First-principles data

crystal  system  functional  remark  result
amorphous In-Ga mixed oxide with a molar In-to-Ga ratio of 3:1  In atom (bonded to 6 O; 2.72 Å from the defect) at an O vacancy holding two H (charge +2; as one H on metal and a hydroxyl; the missing O was bonded to 1 In and 2 Ga; nearest metals In at 1.8 Å, Ga at 1.8 Å, Ga at 2.7 Å, Ga at 2.9 Å and Ga at 3.5 Å)  LAK on r²SCAN geometries  such values missed their lab check, which had only other elements; a learned potential made the glass  quadrupole coupling C_Q of ¹¹⁵In 197 MHz
glassy InGaZnO4  In atom (bonded to 5 O at 2.06 to 2.20 Å), melt-quench model no. 5, without defects  r²SCAN with semicore states  such values missed their lab check, which had only other elements; a learned potential made the glass; the sign means little, as η is near 1  quadrupole coupling C_Q of ¹¹⁵In 86 MHz
amorphous In-Ga-Zn oxide (In:Ga:Zn = 4:1:1)  In atom (bonded to 5 O at 2.07 to 2.37 Å), defect-free, quenched sample 2  HSE06 on r²SCAN geometries  such values missed their lab check, which had only other elements; a learned potential made the glass  quadrupole coupling C_Q of ¹¹⁵In 246 MHz
amorphous In-Ga-Zn oxide (In:Ga:Zn = 5:1:6)  In atom (bonded to 5 O; 3.11 Å from the defect) at an O vacancy holding two H (charge 0; as two H on metals; the missing O was bonded to 1 In and 3 Zn; nearest metals Zn at 1.9 Å, Zn at 1.9 Å, In at 2.1 Å, Zn at 2.2 Å and In at 3.6 Å)  r²SCAN  such values missed their lab check, which had only other elements; a learned potential made the glass  quadrupole coupling C_Q of ¹¹⁵In 327 MHz; field-gradient asymmetry η 0.46
amorphous In-Zn mixed oxide with a molar In-to-Zn ratio of 5:1  In atom (bonded to 6 O; 3.97 Å from the defect) at interstitial H (charge -1; as H on metal; nearest metals In at 1.9 Å, In at 2.0 Å, In at 2.7 Å, In at 2.9 Å and In at 3.4 Å)  HSE06 on r²SCAN geometries  such values missed their lab check, which had only other elements; a learned potential made the glass; usually not the lowest form at this charge; includes a lasting rearrangement of the glass  quadrupole coupling C_Q of ¹¹⁵In -120 MHz
amorphous In-Zn mixed oxide with a molar In-to-Zn ratio of 1:3  In atom (bonded to 4 O; to 5 O without the defect; 2.62 Å from the defect) at an O vacancy (charge +2; the missing O was bonded to 4 In; nearest metals In at 2.2 Å, In at 2.5 Å, In at 2.6 Å, In at 2.6 Å and Zn at 2.9 Å)  LAK on r²SCAN geometries  such values missed their lab check, which had only other elements; a learned potential made the glass  quadrupole coupling C_Q of ¹¹⁵In 366 MHz
non-crystalline In–Ga–Zn oxide with [In]:[Ga]:[Zn] = 2:1:1  In atom (bonded to 6 O; to 5 O without the defect; 2.76 Å from the defect) at interstitial H (charge -1; as a hydroxyl; nearest metals In at 2.8 Å, In at 2.8 Å, In at 2.9 Å, In at 3.0 Å and In at 3.1 Å)  LAK on r²SCAN geometries  such values missed their lab check, which had only other elements; a learned potential made the glass; it may ionize in a larger cell; metals trap two of the electrons, and in HSE06 such forms are almost never as stable as charge +1; includes a lasting rearrangement of the glass  quadrupole coupling C_Q of ¹¹⁵In -319 MHz
non-crystalline In–Ga–Zn oxide with [In]:[Ga]:[Zn] = 5:1:3  In atom (bonded to 5 O; to 6 O without the defect; 2.31 Å from the defect) at an O vacancy (charge +2; the missing O was bonded to 3 In and 1 Ga; nearest metals In at 2.3 Å, In at 2.3 Å, Ga at 2.5 Å, In at 2.6 Å and In at 3.4 Å)  r²SCAN  such values missed their lab check, which had only other elements; a learned potential made the glass  quadrupole coupling C_Q of ¹¹⁵In 115 MHz; field-gradient asymmetry η 0.89